Computed values

1. FrCsRb2Pt2H4 (Amm2): PET-MAD-S 1.6 (machine-learned potential) arithmetic mean of the Voigt and Reuss shear moduli 6.00 GPa, modulus of elasticity (Hill average) 15.98 GPa, maximum phonon frequency at Γ (simulation cell) 2026 cm⁻¹, mixing enthalpy with respect to Amm2 Fr₃CsPt₂H₄ and Amm2 CsRb₃Pt₂H₄ 6.497 meV per atom, Poisson's ratio from the Hill-averaged bulk and shear moduli 0.331, speed of sound (longitudinal, polycrystalline) 1.985 km/s
2. Al₂AsP (C222, orthorhombic): PET-OMat-S (machine-learned potential) arithmetic mean of the Voigt and Reuss shear moduli 43.07 GPa, modulus of elasticity (Hill average) 108.2 GPa, Poisson's ratio from the Hill-averaged bulk and shear moduli 0.257, empirical Vickers hardness estimate 6.504 GPa, speed of sound (longitudinal, polycrystalline) 6.625 km/s, aggregate shear-wave velocity VS 3.791 km/s
3. Au₂Ga₂SSe₃ (C2, monoclinic): r2SCAN arithmetic mean of the Voigt and Reuss shear moduli 15.76 GPa, modulus of elasticity (Hill average) 40.62 GPa, Poisson's ratio from the Hill-averaged bulk and shear moduli 0.289, speed of sound (longitudinal, polycrystalline) 2.764 km/s, aggregate shear-wave velocity VS 1.506 km/s, Debye characteristic temperature from elastic data 173.5 K
4. CaMg₂CdO₄ (Cmmm, orthorhombic): PBEsol arithmetic mean of the Voigt and Reuss shear moduli 76.75 GPa, modulus of elasticity (Hill average) 194.5 GPa, maximum phonon frequency at Γ (simulation cell) 563.6 cm⁻¹, mixing enthalpy with respect to Cmmm Mg₃CdO₄ and Cmmm Ca₃CdO₄ 92.59 meV per atom, Poisson's ratio from the Hill-averaged bulk and shear moduli 0.267, speed of sound (longitudinal, polycrystalline) 7.136 km/s
5. Zn₄Se₂STe (I-42m, tetragonal): Stillinger-Weber (force field) arithmetic mean of the Voigt and Reuss shear moduli 33.49 GPa, modulus of elasticity (Hill average) 87.61 GPa, elastic constant C11 109.3 GPa, elastic constant C12 55.90 GPa, elastic constant C13 60.23 GPa, elastic constant C33 113.6 GPa
6. CsRbNa₂Se₂ (P4mm, tetragonal): PET-OMat-S+D3(BJ) (machine-learned potential) arithmetic mean of the Voigt and Reuss shear moduli 10.23 GPa, modulus of elasticity (Hill average) 26.29 GPa, elastic constant C11 36.36 GPa, elastic constant C12 8.60 GPa, elastic constant C13 15.71 GPa, elastic constant C33 30.78 GPa
7. LiMg2NTe (P4/mmm): PET-OMAD-S (machine-learned potential) arithmetic mean of the Voigt and Reuss shear moduli 53.05 GPa, modulus of elasticity (Hill average) 127.2 GPa, elastic constant C11 147.9 GPa, elastic constant C12 45.04 GPa, elastic constant C13 40.90 GPa, elastic constant C33 97.58 GPa
8. CuScGeS₄ (I-4, tetragonal): r2SCAN arithmetic mean of the Voigt and Reuss shear moduli 13.18 GPa, modulus of elasticity (Hill average) 35.75 GPa, elastic constant C11 54.94 GPa, elastic constant C12 26.12 GPa, elastic constant C13 40.39 GPa
9. BaCa₂Sb₂ (P-3m1, trigonal): PET-MAD-S 1.6+D3(BJ) (machine-learned potential) arithmetic mean of the Voigt and Reuss shear moduli 19.51 GPa, modulus of elasticity (Hill average) 48.63 GPa, elastic constant C11 58.11 GPa, elastic constant C12 23.39 GPa, elastic constant C13 21.25 GPa, elastic constant C33 42.87 GPa
10. CuCdScS₃ (Cm, monoclinic): PBEsol arithmetic mean of the Voigt and Reuss shear moduli 13.40 GPa, modulus of elasticity (Hill average) 37.85 GPa, Poisson's ratio from the Hill-averaged bulk and shear moduli 0.412, speed of sound (longitudinal, polycrystalline) 4.697 km/s, aggregate shear-wave velocity VS 1.817 km/s
11. Ta₃As (Pm-3n, cubic): MACE-MPA-0 (machine-learned potential) arithmetic mean of the Voigt and Reuss shear moduli 76.70 GPa, modulus of elasticity (Hill average) 211.7 GPa, elastic constant C11 411.1 GPa, elastic constant C12 235.2 GPa, elastic constant C44 70.00 GPa, Poisson's ratio from the Hill-averaged bulk and shear moduli 0.380
12. Cd₃Zn₂Se₄Te (Imm2, orthorhombic): Stillinger-Weber (force field) arithmetic mean of the Voigt and Reuss shear moduli 29.00 GPa, modulus of elasticity (Hill average) 74.83 GPa, Poisson's ratio from the Hill-averaged bulk and shear moduli 0.290, speed of sound (longitudinal, polycrystalline) 4.159 km/s, aggregate shear-wave velocity VS 2.260 km/s, Debye characteristic temperature from elastic data 251.3 K
13. Zn₄S₂SeTe (I-4, tetragonal): PET-MAD-S 1.6 (machine-learned potential) arithmetic mean of the Voigt and Reuss shear moduli 30.10 GPa, modulus of elasticity (Hill average) 77.84 GPa, elastic constant C11 87.83 GPa, elastic constant C12 49.68 GPa, elastic constant C13 50.09 GPa, elastic constant C33 88.25 GPa
14. Zr₂MnTi₃Nb₃Au₃ (Cmm2, orthorhombic): PET-OMat-S (machine-learned potential) arithmetic mean of the Voigt and Reuss shear moduli 37.18 GPa, modulus of elasticity (Hill average) 101.1 GPa, maximum phonon frequency at Γ (simulation cell) 237.1 cm⁻¹, mixing enthalpy with respect to P4mm MnTiNbAu and P4mm ZrTiNbAu 33.25 meV per atom, Poisson's ratio from the Hill-averaged bulk and shear moduli 0.360, speed of sound (longitudinal, polycrystalline) 4.190 km/s
15. Li2MgHgBi2 (P-4m2): PET-OMAD-S (machine-learned potential) arithmetic mean of the Voigt and Reuss shear moduli 17.49 GPa, modulus of elasticity (Hill average) 45.05 GPa, elastic constant C11 61.84 GPa, elastic constant C12 19.26 GPa, elastic constant C13 26.28 GPa, elastic constant C33 51.85 GPa
16. Ga₄SnSb₂Se (I-42m, tetragonal): PBEsol arithmetic mean of the Voigt and Reuss shear moduli 27.74 GPa, modulus of elasticity (Hill average) 70.04 GPa, elastic constant C11 74.90 GPa, elastic constant C12 37.61 GPa, elastic constant C13 35.86 GPa, elastic constant C33 74.12 GPa
17. PbMnBr₂I₂ (C2/m, monoclinic): MACE-MPA-0+D3(BJ) (machine-learned potential) arithmetic mean of the Voigt and Reuss shear moduli 8.61 GPa, modulus of elasticity (Hill average) 21.72 GPa, Poisson's ratio from the Hill-averaged bulk and shear moduli 0.261
18. Cs₂ThBr₆ (P-3m1, trigonal): PET-OMat-S (machine-learned potential) arithmetic mean of the Voigt and Reuss shear moduli 2.71 GPa, modulus of elasticity (Hill average) 7.25 GPa, elastic constant C11 16.65 GPa, elastic constant C12 5.77 GPa, elastic constant C13 3.58 GPa, elastic constant C33 10.38 GPa
19. Pb2HgS3 (C2/m): PBEsol arithmetic mean of the Voigt and Reuss shear moduli 20.34 GPa, modulus of elasticity (Hill average) 53.42 GPa, Poisson's ratio from the Hill-averaged bulk and shear moduli 0.313, speed of sound (longitudinal, polycrystalline) 3.048 km/s, aggregate shear-wave velocity VS 1.590 km/s, Debye characteristic temperature from elastic data 182.5 K
20. HfZrSiGeO₈ (I-4m2, tetragonal): MACE-MPA-0 (machine-learned potential) arithmetic mean of the Voigt and Reuss shear moduli 84.61 GPa, modulus of elasticity (Hill average) 222.2 GPa, elastic constant C11 340.7 GPa, elastic constant C12 70.28 GPa, elastic constant C13 139.9 GPa, elastic constant C33 443.7 GPa
21. Li₂AcAlTeSe₂S (P1, triclinic): MACE-MPA-0 (machine-learned potential) arithmetic mean of the Voigt and Reuss shear moduli 18.91 GPa, modulus of elasticity (Hill average) 48.90 GPa, maximum phonon frequency at Γ (simulation cell) 397.4 cm⁻¹, mixing enthalpy with respect to Cm Li₂AcAlSe₃S and Cm Li₂AcAlTe₃S 11.17 meV per atom, Poisson's ratio from the Hill-averaged bulk and shear moduli 0.293, speed of sound (longitudinal, polycrystalline) 3.636 km/s
22. Sc2NbAlC (P4/mmm): MACE-MPA-0 (machine-learned potential) arithmetic mean of the Voigt and Reuss shear moduli 76.72 GPa, modulus of elasticity (Hill average) 185.0 GPa, elastic constant C11 183.1 GPa, elastic constant C12 53.98 GPa, elastic constant C13 60.52 GPa, elastic constant C33 233.0 GPa
23. La3PAs2 (Immm): HSE06 arithmetic mean of the Voigt and Reuss shear moduli 46.72 GPa, modulus of elasticity (Hill average) 115.3 GPa, Poisson's ratio from the Hill-averaged bulk and shear moduli 0.234, speed of sound (longitudinal, polycrystalline) 4.851 km/s, aggregate shear-wave velocity VS 2.857 km/s, Debye characteristic temperature from elastic data 307.2 K
24. Ba₂Mn₂Ni₂Sb₃As (C2, monoclinic): SevenNet-l3i5 (machine-learned potential) arithmetic mean of the Voigt and Reuss shear moduli 15.79 GPa, modulus of elasticity (Hill average) 42.83 GPa, maximum phonon frequency at Γ (simulation cell) 209.8 cm⁻¹, Poisson's ratio from the Hill-averaged bulk and shear moduli 0.356, speed of sound (longitudinal, polycrystalline) 3.283 km/s, aggregate shear-wave velocity VS 1.551 km/s
25. RbAsTe₂ (R3m, rhombohedral): PET-MAD-S 1.6+D3(BJ) (machine-learned potential) arithmetic mean of the Voigt and Reuss shear moduli 17.12 GPa, modulus of elasticity (Hill average) 43.61 GPa, elastic constant C11 50.70 GPa, elastic constant C12 21.56 GPa, elastic constant C13 21.52 GPa, elastic constant C33 58.91 GPa
26. CsKCd₂As₂ (P4mm, tetragonal): PBEsol arithmetic mean of the Voigt and Reuss shear moduli 13.38 GPa, modulus of elasticity (Hill average) 33.41 GPa, elastic constant C11 61.52 GPa, elastic constant C12 9.97 GPa, elastic constant C13 12.25 GPa
27. ZrSi₂C₃ (Imm2, orthorhombic): PBEsol arithmetic mean of the Voigt and Reuss shear moduli 58.16 GPa, modulus of elasticity (Hill average) 158.1 GPa, Poisson's ratio from the Hill-averaged bulk and shear moduli 0.359, speed of sound (longitudinal, polycrystalline) 7.916 km/s, aggregate shear-wave velocity VS 3.713 km/s
28. Na₂SnZrTe₄ (P2/m, monoclinic): PET-OMAD-S (machine-learned potential) arithmetic mean of the Voigt and Reuss shear moduli 16.96 GPa, modulus of elasticity (Hill average) 42.52 GPa, Poisson's ratio from the Hill-averaged bulk and shear moduli 0.254, speed of sound (longitudinal, polycrystalline) 3.099 km/s, aggregate shear-wave velocity VS 1.779 km/s, Debye characteristic temperature from elastic data 190.0 K
29. Cs₃InP₂ (Ibam, orthorhombic): PBEsol arithmetic mean of the Voigt and Reuss shear moduli 9.16 GPa, modulus of elasticity (Hill average) 23.17 GPa, Poisson's ratio from the Hill-averaged bulk and shear moduli 0.265, speed of sound (longitudinal, polycrystalline) 2.564 km/s, aggregate shear-wave velocity VS 1.450 km/s
30. RbKCdO2 (I4mm): MACE-MPA-0 (machine-learned potential) arithmetic mean of the Voigt and Reuss shear moduli 10.83 GPa, modulus of elasticity (Hill average) 28.27 GPa, elastic constant C11 32.89 GPa, elastic constant C12 10.85 GPa, elastic constant C13 18.91 GPa, elastic constant C33 76.28 GPa
31. ScIn₃GaN₅ (R3m, rhombohedral): PET-OMat-S (machine-learned potential) arithmetic mean of the Voigt and Reuss shear moduli 56.59 GPa, modulus of elasticity (Hill average) 148.0 GPa, elastic constant C11 219.6 GPa, elastic constant C12 88.07 GPa, elastic constant C13 72.88 GPa, elastic constant C33 249.2 GPa
32. CuAl₅ (Pmmm, orthorhombic): PET-OMAD-S (machine-learned potential) arithmetic mean of the Voigt and Reuss shear moduli 30.41 GPa, modulus of elasticity (Hill average) 81.78 GPa, Poisson's ratio from the Hill-averaged bulk and shear moduli 0.345, speed of sound (longitudinal, polycrystalline) 5.953 km/s, aggregate shear-wave velocity VS 2.898 km/s, Debye characteristic temperature from elastic data 391.6 K